Computed values

HSE06 run on diamond cubic Si [Fd-3m] finished: calculated smallest direct gap = 3.322 eV [observed: smallest direct gap 3.4 eV (300 K)]
PBE run on BiInS2 [P3m1] finished: hole mass (harmonic mean over directions) = 0.581 m_e
PBE run on hexagonal InGaO3 [P63/mmc] finished: mean electron effective mass = 0.17 electron masses
PET-OMAD-S (machine-learned potential) run on Ta6CN2 [P312], +2.4% uniaxial strain along [0001] finished: energy relative to the unstrained cell = 7.294 meV/atom, uniaxial stress, positive in tension = 7.143 GPa
PBEsol run on platinum monogermanide (PtGe) [P213], constrained to the CoGe lattice finished: density of states within about 0.2 eV of the Fermi level = 0.392 states/eV per atom
PBEsol+D3(BJ) run on Mg3PAs [Cmme] finished: calculated band gap = 0.4 eV
HSE06 run on Sc2SnTe4, 2D slab finished: calculated band gap = 1.0 eV
revPBE run on TaMo2VC4 [R3m], -3% (10-10) biaxial strain finished: density of states within about 0.2 eV of the Fermi level = 0.490 states/eV per atom
PBE run on Nb2O5 [Pmmn] finished: density = 4.420 g/cm³, mean distance to the nearest neighbour = 1.848 Å, lattice constant a = 3.832 Å, lattice constant b = 12.94 Å, lattice constant c = 4.028 Å, shortest distance from Nb to another atom = 1.759 Å [observed: Nb2O5 (phase not stated): density 4.47 g/cm³ (theoretical (fully dense))]
PBE+D3(BJ) run on ReZrS4 [P-6m2], +0.5% (0001) biaxial strain finished: lattice constant a = 3.396 Å, lattice constant c = 11.75 Å, density = 5.742 g/cm³, mean distance to the nearest neighbour = 2.480 Å, shortest distance from Zr to its first shell of neighbours = 2.539 Å, longest distance from Zr to its first shell of neighbours = 2.539 Å
PBEsol run on Ni2MgO3 [P-3m1], -1% (0001) biaxial strain finished: largest spin moment on one atom = 1.560 μB, energy relative to the unstrained cell = 1.825 meV/atom, mean in-plane stress, positive in tension = -3.320 GPa
rev-vdW-DF2 run on WTaSe2Te2 [P-6m2] finished: density = 9.104 g/cm³, mean distance to the nearest neighbour = 2.673 Å, lattice constant a = 3.487 Å, lattice constant c = 13.48 Å, mean distance from the Ta site to its 6 nearest neighbours = 2.615 Å